First-principles data

DFT-LDA predicts that Mn2Co2SiGe (P-3m1) (2/2 SL) has a compression modulus of 231 GPa.
PET-MAD-S 1.6 (machine-learned potential) predicts that MgCdScN (P2/c) (2/2 SL) has a compression modulus of 67 GPa.
DFT (PBEsol) gives Ni2BC (C2/m) (2/2 SL) a compression modulus of 244 GPa.
HSE06 hybrid DFT gives YBiO3 (P-3m1) (2/2 SL) a compression modulus of 142 GPa.
EAM (force field) predicts that Mo6AlPt (P-4m2) (2/2 SL) has a compression modulus of 231 GPa.
DFT (PBEsol) gives LaAlSe2 (Pm) a compression modulus of 66 GPa.
PET-OMat-S (machine-learned potential) predicts that MnCo2 (Fmmm) has a compression modulus of 123 GPa.
PET-OMat-S (machine-learned potential) gives TaWRu4In2 (P-3m1) (3/3 SL) a compression modulus of 221 GPa.
PET-OMat-S (machine-learned potential) gives PtMn2Ni2 (P4/m) (1/1 SL) a compression modulus of 151 GPa.
PET-MAD-S 1.6 (machine-learned potential) predicts that BaSrMgZnN (Pmm2) (2/2 SL) has a compression modulus of 40 GPa.
PET-OMat-S (machine-learned potential) predicts that Sc2MnFeCoAl (P2/m) (2/2 SL) has a compression modulus of 85 GPa.
MACE-MPA-0 (machine-learned potential) gives NbWIr6 (P-6m2) (1 + 1 superlattice) a compression modulus of 391 GPa.
PET-OMat-S (machine-learned potential) predicts that BaCaCu2AsSb (Pmma) (1/1 SL) has a compression modulus of 50 GPa.
DFT (PBEsol) gives ordered Ta0.5Nb0.5Al3 (P4/nmm) (2/2 SL) a compression modulus of 136 GPa.
r2SCAN meta-GGA predicts that ordered In0.5Ga0.5As (P3m1) (1/1 SL) has a compression modulus of 62 GPa.
PET-MAD-S 1.6 (machine-learned potential) gives CuInSeS (Pm) (2 + 2 superlattice) a compression modulus of 64 GPa.
PET-MAD-S 1.6 (machine-learned potential) predicts that Sc4BC (P-4m2) (2 + 2 superlattice) has a compression modulus of 53 GPa.
HSE06 hybrid DFT gives Ca3MgN (Pm-3m) a compression modulus of 45 GPa.
MACE-MPA-0 (machine-learned potential) predicts that CoNiAu2Cu2In2 (P-4m2) (1 + 1 superlattice) (remark: not the ground state; doubtful: it relaxed to a cell whose proportions differ from the given one's by over 8%) has a compression modulus of 130 GPa.
SevenNet-l3i5 (machine-learned potential) gives Fe4Co2MnNi (Pmmm) (1/1 SL) (remark: doubtful: it relaxed to a cell whose proportions differ from the given one's by over 8%) a compression modulus of 245 GPa.
r2SCAN meta-GGA gives PtAlIn (P4/nmm) (1/1 SL) a compression modulus of 123 GPa.
PET-OMat-S+D3(BJ) (machine-learned potential) gives Rb2Al2AsP (P2/m) (1/1 SL) a compression modulus of 32 GPa.
SevenNet-0 (machine-learned potential) predicts that Nb6CoRh (Pm-3) (1/1 SL) has a compression modulus of 201 GPa.
PET-OMat-S (machine-learned potential) gives VMoNi4 (Pmmm) (1 + 1 superlattice) a compression modulus of 210 GPa.